first transition state in the aqueous cleavage of the B-O bond of B(OH)2-OSi(OH)3 (a cluster model of borosilicate glass) by acid hydrolysis with H3O⁺, 1 further explicit water, etchant at 1 mol/L, associative path; at this point: B-O forms by ωB97M-V/SMD//B3LYP-D4 → B-O Wiberg bond order (bond to the leaving group) 0.88, charge of the central B in Knizia's intrinsic atomic orbital scheme 0.95 e, leaving O atom charge (IAO) -0.88 e, WBI(B–O, forming) 0.31
first intermediate in the aqueous cleavage of the B-O bond of B(OH)2-OPO(OH)2 (a cluster model of borophosphosilicate glass) by acid hydrolysis with H3O⁺, 3 further explicit waters, etchant at 1 mol/L, associative path; at this point: adduct by ωB97M-V/SMD//B3LYP-D4 → B-O Wiberg bond order (bond to the leaving group) 0.72, charge of the central B in Knizia's intrinsic atomic orbital scheme 0.93 e, leaving O atom charge (IAO) -0.85 e